{"formula": "TiV2C2", "case": "slab model of the (11-20) surface, thickness ≈ 7 Å, indices referred to the ordered cell", "xc": "r2SCAN", "vacuum work function [eV]": 3.6}
{"formula": "hexagonal Nb2FeGa3(10-10) surface", "sg": "P63/mmc, #194", "case": "film thickness 8.7 Å", "xc": "PBEsol", "vacuum work function [eV]": 4.1}
{"formula": "BaPdSiGe2", "sg": "I4mm", "case": "(100) surface, 9.0 Å film", "xc": "LDA", "vacuum work function [eV]": 3.8}
{"formula": "trigonal AgCu2(11-20) surface", "sg": "P3112, #151", "case": "film thickness 8.4 Å", "xc": "r2SCAN", "vacuum work function [eV]": 4.4}
{"formula": "trigonal Ba6Pt2Au(10-10) surface", "sg": "P-31m, #162", "case": "film thickness 6.8 Å", "xc": "r2SCAN+rVV10+SOC", "vacuum work function [eV]": 2.3}
{"formula": "tetragonal Hf2Ti3CN4(110) surface", "sg": "I4mm, #107", "case": "film thickness 4.4 Å", "xc": "r2SCAN", "vacuum work function [eV]": 2.9}
{"formula": "NbMoS3Se", "case": "Br substituting for Se in a sheet, 1 in 6", "xc": "mTASK", "remark": "doubtful", "vacuum work function [eV]": 5.6}
{"formula": "ZrSn2Se6", "case": "Sb atom occupying a Se lattice site (Sb_Se) in a sheet, 1-in-24 replacement", "xc": "MS1", "remark": "doubtful", "vacuum work function [eV]": 5.4}
{"formula": "tetragonal Ti2Rh(001) surface", "sg": "I4/mmm, #139", "case": "film thickness 9.7 Å", "xc": "HSEsol", "vacuum work function [eV]": 4.4}
{"formula": "tetragonal BaCu2P2(100) surface", "sg": "P4/nmm, #129", "case": "film thickness 6.3 Å", "xc": "EV93", "vacuum work function [eV]": 3.3}
{"formula": "orthorhombic Ni3Sn2Sb(110) surface", "sg": "Cmcm, #63", "case": "film thickness 11.8 Å", "xc": "LDA", "vacuum work function [eV]": 4.7}
{"formula": "monoclinic RuAsSe(001) surface", "sg": "P21/c, #14", "case": "film thickness 14.1 Å", "xc": "TASK", "remark": "doubtful", "vacuum work function [eV]": 4.7}
{"formula": "Ni4GeSi3", "sg": "Pmn21", "case": "(010) surface, 10.4 Å film", "xc": "r2SCAN", "vacuum work function [eV]": 4.9}
{"formula": "tetragonal FeCoPt4Ni4(110) surface", "sg": "P4mm, #99", "case": "film thickness 7.5 Å", "xc": "PBEsol", "vacuum work function [eV]": 5.2}
{"formula": "CoNi", "sg": "C2/m", "case": "(001) surface, 3.8 Å film", "xc": "PBEsol+SOC", "vacuum work function [eV]": 5.0}
{"formula": "Nb2TiMoC4", "sg": "I-4m2", "case": "(100) surface, 6.6 Å film", "xc": "HSE06", "vacuum work function [eV]": 3.7}
{"formula": "tetragonal Ba4Mg3Ag(110) surface", "sg": "P4/mmm, #123", "case": "film thickness 8.9 Å", "xc": "r2SCAN", "vacuum work function [eV]": 2.5}
{"formula": "LaRu2B2", "case": "slab model of the (010) surface, ~9 Å thick, outermost La replaced by Ce", "xc": "PBEsol", "vacuum work function [eV]": 4.3}
{"formula": "trigonal TiRhZn(11-20) surface", "sg": "P-3m1, #164", "case": "film thickness 6.5 Å", "xc": "PBEsol", "vacuum work function [eV]": 4.4}
{"formula": "BaGeAs", "case": "slab model of the (11-20) surface, ~9 Å thick, outermost As replaced by Sb", "xc": "PBEsol", "vacuum work function [eV]": 3.3}
{"formula": "monoclinic HfTi4MoN6(100) surface", "sg": "C2/m, #12", "case": "film thickness 4.5 Å", "xc": "HSE06", "vacuum work function [eV]": 3.5}
{"formula": "Ru3Ir2NiAl2", "case": "slab model of the (110) surface, thickness ≈ 8 Å, indices referred to the ordered cell", "xc": "PBEsol", "vacuum work function [eV]": 5.1}
{"formula": "cubic Ti2MoCu(110) surface", "sg": "Fm-3m, #225", "case": "film thickness 4.3 Å", "xc": "rev-vdW-DF2", "vacuum work function [eV]": 4.4}
{"formula": "tetragonal MgNiP(100) surface", "sg": "P4/nmm, #129", "case": "film thickness 9.4 Å", "xc": "HSE06", "vacuum work function [eV]": 4.2}